Calculated properties

SiBr2(CH3)2(ads) on Mo(110) was studied in detailed balance with unit sticking on rev-vdW-DF2 (remark: this method missed its lab check on binding energies), where its log10 of the desorption rate constant in s⁻¹ at 200 °C equals 7.1, its log10 of the desorption rate constant in s⁻¹ at 300 °C equals 8.7 and its log10 of the desorption rate constant in s⁻¹ at 400 °C equals 9.7.